DFT results

| compound | case | theory | remark | relative energy with respect to the ferroelectric Pca2_1 film [meV per formula unit] |
|---|---|---|---|---|
| P21/c ZrO₂ with 3.12% of the cations replaced by Ba, charge-balanced by O vacancies at 1.56% site concentration | coherent with the (001) plane of the polar phase at 0% biaxial strain, in its own most stable orientation, one SQS supercell (Zr₃₁BaO₆₃) | PBEsol | not checked against measurements | -32.6 |
| t-ZrO₂:Sr (P42/nmc) with 3.12% Sr on the cation sublattice and 1.56% charge-compensating V_O on the O sublattice | coherent with the (111) plane of the polar phase at 0% biaxial strain, in its own most stable orientation, one SQS supercell (Zr₃₁SrO₆₃) | r2SCAN | the same calculation in r2SCAN+rVV10 missed its lab check | 21.7 |
| t-HfO₂ (P42/nmc) | pinned to the (001) surface mesh of the polar phase at +1% biaxial strain, own lowest-energy film orientation | LDA | the same calculation in r2SCAN+rVV10 missed its lab check | 82.0 |
| tetragonal (P42/nmc) HfO2 with Ca on 3.12% of the cation sites and compensating vacancies on 1.56% of the O sites | clamped to the polar phase's (111) plane at +3% biaxial strain, in its own lowest orientation, one quasi-random Hf31CaO63 cell | LDA | the same calculation in r2SCAN+rVV10 missed its lab check; the tetragonal cell is distorted, and is tetragonal only on average | 4.6 |
| polar o-ZrO₂ with 6.25% of the cations replaced by Ti | coherent with the (111) plane of the polar phase at -2% biaxial strain, in its own most stable orientation, one SQS supercell (Zr₃₀Ti₂O₆₄) | LDA | not checked against measurements | -0.4 |
| tetragonal (P42/nmc) ZrO2 | clamped to the polar phase's (001) plane at +2% biaxial strain, in its own lowest orientation | r2SCAN+rVV10 | this method missed its lab check; the tetragonal cell is distorted, and is tetragonal only on average | -13.9 |
| t-ZrO₂:Y (P42/nmc) with 6.25% Y on the cation sublattice and 1.56% charge-compensating V_O on the O sublattice | coherent with the (111) plane of the polar phase at +1% biaxial strain, in its own most stable orientation, one SQS supercell (Zr₃₀Y₂O₆₃) | LDA | the same calculation in r2SCAN+rVV10 missed its lab check | -16.3 |
| Hf₀.₅Zr₀.₅O₂:Mg (Pca2₁, 3.12% cation-site substitution, 1.56% of O sites vacant for charge balance) | coherent with the (111) plane of the polar phase at 0% biaxial strain, in its own most stable orientation, one SQS supercell (Zr₁₆Hf₁₅MgO₆₃) | HSE06 on r2SCAN+rVV10 geometries | not checked against measurements | 0.0 |